At the HISS level, Hf4AlP (100) (I422) (13.1 Å film) (remark: doubtful: it includes the strain energy of another functional's geometry) shows a surface energy of 2.6 J/m².
According to r2SCAN+rVV10, the (100) surface of BeZn2Te3 (Imm2) (4.2 Å film) (remark: doubtful: it includes the strain energy of another functional's geometry) has a surface energy of 0.4 J/m².
At the DFT-PBEsol level, the (110) surface of MgLaZnIn (F-43m) (5.1 Å film) shows a surface energy of 0.9 J/m².
According to DFT (r2SCAN), the (11-20) surface of BaLa3 (R-3m) (11.2 Å film) has a surface energy of 0.6 J/m².
According to hybrid DFT (HSE06), the (010) surface of Sc3AsTe (P21/m) (5.9 Å film) (remark: doubtful: it includes the strain energy of another functional's geometry) has a surface energy of 1.2 J/m².
According to DFT (r2SCAN), the (100) surface of ZrAsS (Immm) (8.9 Å film) has a surface energy of 1.2 J/m².
According to DFT-PBEsol, the (110) surface of Sc2O (I41/amd) (10.8 Å film) has a surface energy of 1.8 J/m².
At the DFT (r2SCAN) level, AgSn (110) (I4/m) (22.5 Å film) shows a surface energy of 0.4 J/m².
At the r2SCAN+rVV10+SOC level, SrTaF7 (010) (P2_1/m) (7.2 Å film) shows a surface energy of 0.4 J/m².
At the DFT-PBEsol level, CrBO4 (100) (I-4) (4.6 Å film) shows a surface energy of 0.5 J/m².
According to PBEsol+U, the (100) surface of VAlO3 (P21/m) (19.6 Å film) (remark: not the ground state; doubtful: it includes the strain energy of another functional's geometry) has a surface energy of 1.8 J/m².
According to MACE-MPA-0+D3(BJ) (machine-learned potential), In4GaAs4Sb (010) (Cm) (8.6 Å film) has a surface energy of 0.6 J/m².
According to N12-SX, the (0001) surface of Mg3YZn3 (P63/m) (4.5 Å film) (remark: doubtful: it includes the strain energy of another functional's geometry) has a surface energy of 1.1 J/m².
At the PET-MAD-S 1.6 (machine-learned potential) level, NbRhAu (100) (I4mm) (8.4 Å film) shows a surface energy of 2.4 J/m².
According to r2SCAN+SOC, Hf2TiN (010) (Immm) (4.1 Å film) has a surface energy of 1.9 J/m².
According to BLYP, V5Ru2 (001) (C2/m) (13.1 Å film) (remark: doubtful: it includes the strain energy of another functional's geometry) has a surface energy of 2.4 J/m².